Computed values

Calculations on the etch step (*Si)Ge(OH)3 + HCl(g) → *SiH + GeCl(OH)3(g) (HCl breaking the last Ge-Si back bond) on Si(111) with a monolayer of H (one on each outermost Si atom) (lateral cell size: 1.15 nm²) with HSE06-D3(BJ)//r²SCAN+rVV10 with a CCSD(T) cluster correction (remark: not checked against measurements) yield an adsorption energy before reaction (negative if bound) of -0.34 eV, a reaction energy (from the separated reactants to the separated products) of -0.03 eV, a reaction energy (from the separated reactants to the adsorbed products, before desorption) of -0.35 eV and a desorption energy of the gaseous product of 0.32 eV.